Within PBEsol+DMFT, MgZnPbMnO6 (R3) is found to have a largest paramagnetic-state d-shell local moment at long times of 2.971 μB and a maximum equal-time d-shell moment of 3.176 μB.
GaBa₂O₃Br (No. 129) (lattice fixed to that of Ba₂InO₃Br) was studied in r2SCAN meta-GGA, where its hole effective mass (harmonic mean over directions) equals 2.245 m₀.